[PBEsol + dilute-defect thermodynamics] Al₃Y intermetallic [P6₃/mmc, hexagonal], vacancy on the Al sublattice (remark: the same calculation in r2SCAN missed its lab check on diffusion in compounds): apparent activation energy of defect formation at 300 °C in the perfectly stoichiometric compound = 1.60 eV, Arrhenius formation energy at 300 °C in Al-rich material (0.2 at.% excess Al) = 2.00 eV, Arrhenius formation energy at 300 °C in Y-rich material (0.2 at.% excess Y) = 0.97 eV
[HISS + transition-state theory with a kT/h prefactor] V_O near the a-HfO₂/a-InGa₃Zn₂O₈ interface, 0.7 Å into the amorphous InGa3Zn2O8 from interface 2, total charge +1, reaction: H in the O vacancy → the vacancy + H on a nearby anion (remark: one path at one site in one model; may include a change elsewhere in the stack; not checked against measurements): log10(kf/s⁻¹) with zero-point energy correction at 125 °C = -3.0, log10(kf/s⁻¹) with zero-point energy correction at 400 °C = 3.7
[ωB97M(2)//PBE0-D3(BJ)] gas-phase reaction GaMe2(NHEt) → GaMe2(NH2) + C2H4 (remark: not checked against measurements): ΔH_rxn at 298 K = 67.4 kJ mol⁻¹
[ωB97X-D3(BJ)] the product complex of the gas-phase ligand exchange RhCl(CO)2 + Al(N(CH3)2)3 → Rh(N(CH3)2)(CO)2 + Al(N(CH3)2)2Cl, singlet: aluminum–chlorine distance for the bond that the reaction forms = 2.15 angstrom, Mayer bond order (MBO) of the Al–Cl bond created during the reaction = 1.12
[DFT (r2SCAN)] β-Si₃N₄, Rh substituting for Si, net magnetization 2 μB (q = -1), 3 μB (q = -2) (remark: such values missed their lab check): FWHM at 0 K of the luminescence from electron capture by a centre of charge -1 = 0.53 eV, emission FWHM at 0 K for hole capture in charge state -2 = 0.48 eV
[DFT-LDA] polar orthorhombic (Pca21) Hf₀.₅Zr₀.₅O₂ with Ce on 6.25% of the cation sites, (111) epitaxial film, +3% biaxial strain, alloy modeled by one Hf₁₅Zr₁₅Ce₂O₆₄ SQS, polarization reversal of 32 formula units along the lowest path found without constraints (remark: not checked against measurements): ferroelectric switching barrier = 3.3 meV per formula unit
[HSE06 on r2SCAN+rVV10 geometries] wurtzite Al₀.₈₃₃Mg₀.₀₈₃Ti₀.₀₈₃N, 180° domain wall, (112̄0) wall plane, inversion domain boundary of armchair type, one random atomic arrangement on 240 sites, no configurational averaging (remark: not checked against measurements): domain wall energy per unit area = 263 mJ/m², average barrier to domain-wall displacement by one step with the wall constrained to stay planar = 234 mJ/m²
[r2SCAN+rVV10] a free-standing (112) film of 8 cation layers cut from tetragonal (P42/nmc) HfO2, indexed on a 3.6 × 3.6 × 5.2 Å cell, with 3 × (O added as a peroxide) on each face per 36 Å² cell (remark: not checked against measurements; it may have no barrier to the lower form; only metastable): in-plane surface stress τ in the direction of the 5.04 Å cell vector (positive in tension) = -1.60 N/m, surface stress τ transverse to the 5.04 Å unit-cell edge (τ > 0 tensile) = 3.25 N/m, absolute in-plane shear surface stress parallel to the 5.04 Å cell edge = 0.24 N/m
[DFT (r2SCAN)] SiO₂ [P3₁21, trigonal], α-quartz structure, (011̄1)[1̄21̄3̄] shear, all other stress components relaxed (remark: the indices depend on the axes' setting, which may be turned 180° about c from the usual one): small-strain shear modulus = 36 GPa
[LAK] TaRh₂ intermetallic [Pnma, orthorhombic], geometry optimized at the r²SCAN level, axis convention b < a < c: ⟨vF⟩ = 3.46 ×10⁵ m/s
[DFT (PBEsol)] indium phosphide InP, Y substituting for In, zero net charge: diagonal element of the isotropic on-site force-constant matrix of Y = 9.5 eV/Å²
[rev-vdW-DF2] CoAl(110) slab with one Si atom substituted at the Co site 0.2 Å below its Al/Co-terminated surface (remark: this method missed its lab check on pure metals): incorporation energy of Si in place of Co with respect to crystalline Si and ferromagnetic crystalline Co = 0.20 eV, E_segr from a like site at 4.1 Å depth to this site (negative if exothermic) = -2.00 eV